Calculated properties

Q: What does DFT-PBE give for Cs2AgCuO2 (C2/m)?
A: The cell volume per atom is 28.8 Å³ per atom.

Task: estimate the PET-MAD-S 1.6+D3(BJ) (machine-learned potential) result for WS2 (tungsten sulfide) (P63/mmc, #194) (biaxial ε_∥ = +2.4%, (0001) plane).
Answer: E(ε) − E(0) 21.22 meV per atom and mean in-plane stress σ_∥ (positive = tensile) 7.694 GPa

Q: What does DFT-PBEsol give for Ti2VC3 (Immm)?
A: The distance from titanium to the furthest atom in its first coordination sphere is 2.137 Å.

Task: estimate the SevenNet-0 (machine-learned potential) result for Cr3PtSeTe3 (P3m1).
Answer: formation energy from the elements -0.22 eV/atom

Task: estimate the PET-OMat-S (machine-learned potential) result for ordered Sc0.4In0.4Al0.2N (I4mm, #107) (uniaxial [001] strain of +2.4%).
Answer: cell volume per atom 11.8 Å³ per atom

Task: estimate the MACE-MPA-0 (machine-learned potential) result for LaGe2TaO8 (I-4m2).
Answer: formation energy from the elements -2.46 eV/atom

Task: estimate the r2SCAN+D3(BJ) result for SnPbS4 (tin lead sulfide) (P3m1, #156).
Answer: computed bandgap 0.78 eV

Task: estimate the GFN1-xTB (tight binding) result for HgSe6SiW6 (P-6, #174) (remark: without LO-TO splitting).
Answer: highest Γ-point phonon frequency 246 cm-1